Compound; Symmetry; Case; Theory; Result
CrTiO3; P1, no. 1; -; r2SCAN+U; "u_rms(O) along a at 298 K 0.067 Å; O rms displacement from equilibrium along b, ⟨u_b²⟩^(1/2), at 298 K 0.066 Å; rms displacement of O along c at 298 K 0.068 Å"
Ba8SbP4; C2/m; -; r2SCAN+rVV10; magnetic moment 0.0 μ_B/atom
Gd5Pt3; P6_3/mcm, no. 193; -; r²SCAN; "Pt-site V_zz 11.3 ×10²¹ V/m²; η_Q(Pt) 0.76"
Ba4SrSn5O15; P4/mmm; electrons; HSE06 + SOC; "Seebeck coefficient at room temperature and a carrier concentration of 1e+18 cm⁻³ -296 uV/K; Seebeck coefficient at room temperature and a carrier concentration of 1e+19 cm⁻³ -122 uV/K; Seebeck coefficient at room temperature and a carrier concentration of 1e+20 cm⁻³ -25 uV/K"
CuAu2Zn6; C2/m, no. 12; Au-197 Moessbauer spectrometry; r²SCAN; "quadrupole splitting (QS) at the Au site 0.36 mm/s; Au-site V_zz 3.31 ×10²¹ V/m²; η_Q(Au) 0.28"
Bi4Au3O12; Im-3; -; r²SCAN; "Au-site V_zz 15.0 ×10²¹ V/m²; η_Q(Au) 0.18"
palladinite (PdO); -; mobile holes (h⁺); HSE06 + SOC; "Seebeck coefficient at room temperature and a carrier concentration of 1e+18 cm⁻³ 474 uV/K; Seebeck coefficient at room temperature and a carrier concentration of 1e+19 cm⁻³ 281 uV/K; Seebeck coefficient at room temperature and a carrier concentration of 1e+20 cm⁻³ 130 uV/K; Seebeck coefficient at room temperature and a carrier concentration of 1e+21 cm⁻³ 64 uV/K"
SnTeI6; C2/m, no. 12; -; r2SCAN+rVV10; light transmittance τ_v of a 10 nm layer 44 %